Within RPBE//rev-vdW-DF2, SiH₂F on Si-terminated Mo₃Si(110) (remark: the same calculation in rev-vdW-DF2 missed its lab check) is found to have a formation energy relative to HF(g), SiH₄(g) and H₂(g) of -1.66 eV.
An O atom (bonded to C and Nb; one of 5 alike) of gaseous pentaethoxoniobium (Nb(OEt)5) (isolated molecular species) was studied in HSE06 ΔSCF on r2SCAN+rVV10 geometries (remark: its lab check passed, but lacked some of these elements), where its vacuum-referenced O 1s core-level binding energy calibrated against one experimental peak equals 536.48 eV and its ΔE_B(O 1s) relative to O bound to 2 H in H₂O(g) equals -3.42 eV.
Mg₂Rh (space group I4/mmm) (single-crystalline, (100) top surface, in-plane current with I ⟂ [010], specularity parameter p = 0 at all surfaces) was studied in r2SCAN + a Boltzmann size-effect model (remark: not checked against measurements; its bulk resistivity comes from a calculation that missed its lab check), where its electrical resistivity at T = 295 K for a square cross-section interconnect line with 5 nm width equals 24.9 uOhm cm, its electrical resistivity at T = 295 K for a square cross-section interconnect line with 10 nm width equals 14.6 uOhm cm and its electrical resistivity at T = 295 K for a square cross-section interconnect line with 20 nm width equals 9.49 uOhm cm.
Within r2SCAN+rVV10, the etch step (*Si)SiHF2 + H2O(g) → *SiH + SiHF2(OH)(g) (H2O breaking the last Si-Si back bond) on hydrogen-terminated silicon (111) with one Si-H bond per top-layer atom (1.15 nm² supercell) (remark: its k-points omit Γ, so the gap may be too wide) is found to have an E_LUMO of the reacted slab (E_vac = 0, any gas product removed) of -3.62 eV.
Within LAK ΔSCF on r2SCAN geometries, a Zn atom (neighbours O at 1.93, 2.03 and 2.06 Å; H at 1.72 Å; nearest metal Ga at 2.78 Å; 1.72 Å from the defect) at an O vacancy holding one H (charge -1; as H on metal; the missing O was bonded to 2 In and 2 Zn; nearest metals Zn at 1.9 Å, In at 2.0 Å, In at 2.5 Å, Zn at 2.8 Å and In at 3.5 Å) in amorphous InGaZnO₄ quenched at 270 K/ps (remark: not checked against measurements; a learned potential made the glass; metals trap two of the electrons, and in HSE06 such forms are almost never as stable as charge +1; includes a lasting rearrangement of the glass; without the cell's charged background, about 0.2 eV higher per unit of positive charge) is found to have a Zn 2p binding energy relative to the average for zinc in the defect-free film of 0.67 eV.
Within RPBE, copper solute at the Σ9 (221)[11̄0] coincidence-site-lattice symmetric tilt boundary in bcc molybdenum (0.89 nm² per solute atom) (remark: the same calculation in r2SCAN missed its lab check) is found to have a segregation energy at the most stable site, relative to a substitutional site in bulk Mo (negative = favorable segregation) of -1.27 eV.
The initial uptake of tricarbonyl(2,3-dimethylbutadiene)ruthenium with no inhibitor on clean Ru(0001) surface versus an a-Al₂O₃ surface with 7.2 OH groups per nm² (partial pressure of the precursor: 10 Pa) was studied in transition-state theory on rev-vdW-DF2//r2SCAN+rVV10 (no better than guessing on published processes) (remark: this method missed its lab check on sticking probabilities; first steps on ideal surfaces, not a film's selectivity; one patch of a glass that a learned potential made; the limits are for a further step that takes 1 s or no time; the slab has a lower form; this approach missed its lab check on selectivity; uptake on Ru(0001) may be too high), where its lower estimate of log10 of the relative uptake rate, Ru(0001) vs. Al₂O₃, at T = 150 °C equals 11.4, its lower estimate of log10 of the relative uptake rate, Ru(0001) vs. Al₂O₃, at T = 250 °C equals 10.3, its lower estimate of log10 of the relative uptake rate, Ru(0001) vs. Al₂O₃, at T = 350 °C equals 9.5, its upper limit of log10 of the uptake rate on Ru(0001) over that on Al₂O₃ at 150 °C equals 15.8, its upper limit of log10 of the uptake rate on Ru(0001) over that on Al₂O₃ at 250 °C equals 13.8 and its upper limit of log10 of the uptake rate on Ru(0001) over that on Al₂O₃ at 350 °C equals 12.5.
the electron-induced dipolar dissociation of gaseous ScCl₂Br into Br⁻ and ScCl₂⁺ was studied in PBE0-D3(BJ)//ωB97X-D3(BJ) (remark: not checked against measurements), where its 0 K thermochemical limit for the reaction equals 8.30 eV.